Calculated properties

Crystal; Symmetry; Theory; Remark; Excess enthalpy over a mechanical mixture of Fm-3m CrFe2Si and Fm-3m MoFe2Si [meV/atom]
Cr2MoFe6Si3; #71; GGA-PBEsol; doubtful: the cell and its end members may not have kept one structure; 4.119